Computed values

Cs2NaO4V (010) (#11), film 15.3 angstroms in thickness / PBEsol / electron affinity 1.66 eV